First-principles data

formula & space group & functional & result \\
\hline
FrCrSe2 & R3m, #160 & DFT (PBEsol) & c33 96.63 GPa; c44 25.40 GPa; largest on-site spin moment 3.013 μ_B; Poisson's ratio (Voigt–Reuss–Hill average) 0.261; longitudinal sound speed in the polycrystalline material 3.502 km/s; speed of sound (shear waves, polycrystal) 1.992 km/s \\
SrCa2LaIr & P4/mmm, #123 & HSE06 hybrid DFT & c33 99.41 GPa; c44 18.05 GPa; Poisson's ratio (Voigt–Reuss–Hill average) 0.266 \\
RbKCaH4 & I4mm, #107 & DFT (PBEsol) & c33 39.17 GPa; c44 11.56 GPa; Poisson's ratio (Voigt–Reuss–Hill average) 0.217; longitudinal sound speed in the polycrystalline material 4.363 km/s; speed of sound (shear waves, polycrystal) 2.623 km/s; θD from elastic constants 319.2 K \\
HfTaNb4N6 & P-6m2 & DFT (PBEsol) & c33 658.6 GPa; c44 191.1 GPa; Poisson's ratio (Voigt–Reuss–Hill average) 0.246 \\
Mg2NiAl3 & P63/mmc, #194 & HSE06 hybrid DFT & c33 186.6 GPa; c44 47.62 GPa; Poisson's ratio (Voigt–Reuss–Hill average) 0.257 \\
Ta3Cr & P4/mmm & DFT (PBEsol) & c33 286.7 GPa; c44 36.08 GPa; Poisson's ratio (Voigt–Reuss–Hill average) 0.406; longitudinal sound speed in the polycrystalline material 4.225 km/s; speed of sound (shear waves, polycrystal) 1.680 km/s; θD from elastic constants 224.7 K \\
Zr6C2N & P42/mnm, #136 & DFT (PBEsol) & c33 319.8 GPa; c44 96.56 GPa; Poisson's ratio (Voigt–Reuss–Hill average) 0.276; longitudinal sound speed in the polycrystalline material 6.654 km/s; speed of sound (shear waves, polycrystal) 3.699 km/s; θD from elastic constants 483.3 K \\
BaMgAu & P4/nmm, #129 & DFT (PBEsol) & c33 21.26 GPa; c44 14.14 GPa; Poisson's ratio (Voigt–Reuss–Hill average) 0.319; longitudinal sound speed in the polycrystalline material 2.393 km/s; speed of sound (shear waves, polycrystal) 1.235 km/s; θD from elastic constants 134.3 K \\
Cd3In2O6 & R3m, #160 & DFT (PBEsol) & c33 182.6 GPa; c44 21.47 GPa; Poisson's ratio (Voigt–Reuss–Hill average) 0.408 \\
CaLaSe2 & I41/amd, #141 & DFT (PBEsol) & c33 156.8 GPa; c44 21.88 GPa; Poisson's ratio (Voigt–Reuss–Hill average) 0.266; longitudinal sound speed in the polycrystalline material 4.607 km/s; speed of sound (shear waves, polycrystal) 2.602 km/s; θD from elastic constants 289.8 K \\
Ba4Mg5Y & P4/mmm & DFT (PBEsol) & c33 30.14 GPa; c44 21.55 GPa; Poisson's ratio (Voigt–Reuss–Hill average) 0.250 \\
Sr3Bi2 & R-3, #148 & DFT (PBEsol) & c33 44.42 GPa; c44 16.82 GPa; Poisson's ratio (Voigt–Reuss–Hill average) 0.252 \\
YRuIrSi2 & I-4m2 & DFT (PBEsol) & c33 289.9 GPa; c44 95.88 GPa; Poisson's ratio (Voigt–Reuss–Hill average) 0.257 \\
RuSn2 & I4/mcm, #140 & HSE06 hybrid DFT & c33 237.3 GPa; c44 73.03 GPa; Poisson's ratio (Voigt–Reuss–Hill average) 0.275; longitudinal sound speed in the polycrystalline material 4.978 km/s; speed of sound (shear waves, polycrystal) 2.773 km/s; θD from elastic constants 342.9 K \\
Ti2Ni2AlBi & I-42d, #122 & r2SCAN meta-GGA & c33 225.2 GPa; c44 71.57 GPa; Poisson's ratio (Voigt–Reuss–Hill average) 0.258; longitudinal sound speed in the polycrystalline material 5.535 km/s; speed of sound (shear waves, polycrystal) 3.159 km/s; θD from elastic constants 407.6 K \\
CaRuRhAs2 & I-4m2, #119 & DFT (PBEsol) & c33 93.53 GPa; c44 36.40 GPa; Poisson's ratio (Voigt–Reuss–Hill average) 0.290; longitudinal sound speed in the polycrystalline material 4.663 km/s; speed of sound (shear waves, polycrystal) 2.534 km/s; θD from elastic constants 322.8 K \\
Ti5NbAl2C4 & P-3m1 & DFT (PBEsol) & c33 294.6 GPa; c44 132.9 GPa; Poisson's ratio (Voigt–Reuss–Hill average) 0.196 \\
ZrRu2Ge2 & I4/mmm, #139 & DFT (PBEsol) & c33 279.3 GPa; c44 48.32 GPa; Poisson's ratio (Voigt–Reuss–Hill average) 0.358; longitudinal sound speed in the polycrystalline material 5.399 km/s; speed of sound (shear waves, polycrystal) 2.535 km/s; θD from elastic constants 334.7 K \\
Y3Ru2Ni & P4/mmm, #123 & r2SCAN meta-GGA & c33 188.6 GPa; c44 38.21 GPa; Poisson's ratio (Voigt–Reuss–Hill average) 0.303; longitudinal sound speed in the polycrystalline material 4.784 km/s; speed of sound (shear waves, polycrystal) 2.541 km/s; θD from elastic constants 314.6 K \\
W5As4 & I4/m & DFT (PBEsol) & c33 304.1 GPa; c44 112.7 GPa; Poisson's ratio (Voigt–Reuss–Hill average) 0.274; longitudinal sound speed in the polycrystalline material 4.856 km/s; speed of sound (shear waves, polycrystal) 2.708 km/s; θD from elastic constants 351.7 K \\
BaCaNi4Ge2 & P-6m2, #187 & DFT (PBEsol) & c33 109.7 GPa; c44 14.14 GPa; Poisson's ratio (Voigt–Reuss–Hill average) 0.314; longitudinal sound speed in the polycrystalline material 4.430 km/s; speed of sound (shear waves, polycrystal) 2.307 km/s; θD from elastic constants 290.5 K \\
Ti2Ni2Al & P4/mbm, #127 & DFT (PBEsol) & c33 237.2 GPa; c44 79.52 GPa; Poisson's ratio (Voigt–Reuss–Hill average) 0.304; longitudinal sound speed in the polycrystalline material 6.657 km/s; speed of sound (shear waves, polycrystal) 3.529 km/s; θD from elastic constants 492.0 K \\
Ba2Au3 & R-3m, #166 & DFT (PBEsol) & c33 37.66 GPa; c44 20.80 GPa; Poisson's ratio (Voigt–Reuss–Hill average) 0.338; longitudinal sound speed in the polycrystalline material 2.519 km/s; speed of sound (shear waves, polycrystal) 1.248 km/s; θD from elastic constants 133.6 K \\
CaRuSn & P4/nmm, #129 & DFT (PBEsol) & c33 87.98 GPa; c44 18.26 GPa; Poisson's ratio (Voigt–Reuss–Hill average) 0.282; longitudinal sound speed in the polycrystalline material 4.016 km/s; speed of sound (shear waves, polycrystal) 2.213 km/s; θD from elastic constants 257.7 K \\